According to r²SCAN+rVV10, a bilayer of SnSSe (Se-Sn-S from the bottom) on SnS2 sliding from AbC AcB to AbC BaC stacking (sites lettered from the bottom, anions in capitals, strained to a common lattice) (remark: not checked against measurements) has a cell parameter a of 3.694 Å, an equibiaxial strain in the SnS2 layer of 1.07 %, a biaxial mismatch strain in the SnSSe (Se-Sn-S from the bottom) layer of -1.12 %, a magnitude of ΔV across a lone SnSSe layer on this lattice of 0.303 V, a Δ(V_vac,top − V_vac,bottom) of -14.3 mV and a switchable P_2D (half the absolute change in vertical dipole per area) of 0.063 pC/m.
At the HSE06 hybrid DFT level, interstitial H near the interface of HfO2 on GaN(0001) (1.2 Å into the GaN from interface 1, the Ga face, (0001), of GaN against HfO2, bonded to 1 N at charge +1, bonded to 1 Ga + 1 Hf at charge -1, Fermi level at the VBM of GaN, against H2 molecules) (remark: one site in one model; includes a wider rearrangement of the stack; the H stays a proton, with its electrons on the stack's own atoms; not checked against measurements) shows a formation energy for a defect charge of 0 of 1.74 eV.